amorphous InGaZnO4, O atom (bonded to 3 Ga; 2.84 Å from the defect) at interstitial H (charge -1; as H on metal; nearest metals In at 1.9 Å, In at 1.9 Å, Ga at 2.8 Å, Ga at 2.8 Å and Zn at 3.2 Å); r²SCAN (remark: such values missed their lab check; a learned potential made the glass; usually not the lowest form at this charge; includes a lasting rearrangement of the glass); ¹⁷O QCC (C_Q) 6.37 MHz; asymmetry parameter of the nuclear quadrupole interaction 0.19